When Ti-substituted Si site at the coincidence heterointerface of Si-terminated CoSi2(111) with two-layer graphene (most stable site, solute coverage 1 atom/1.10 nm², coincidence of 3:7 surface cells, twist angle 10.9°, in-plane strain in graphene of 0.1% and 0.1%) is calculated with r2SCAN+rVV10 (remark: an idealized interface, with no sites tried inside the graphene), the distance from the Ti solute to the nearest Co atom is 2.34 Å, the distance from the Ti solute to the nearest Si atom is 2.66 Å, the Bader charge of the Ti solute is 1.43 e and the Voronoi volume of the Ti solute is 14.0 Å³.